MoAl₂SrBa₂O₉ [P3̄m1] by DFT (r2SCAN) -> hole mass (harmonic mean over directions) 1.170 m_e, highest zone-centre vibration of the computed cell 776.6 cm⁻¹, energy of mixing from Sr3Al2MoO9 and Ba3Al2MoO9 in the P-3m1 structure 6.576 meV/atom
Rb3K3Hg3Te2Se [Imm2], at 3 GPa by r2SCAN+SOC -> volume 31.8 Å³ per atom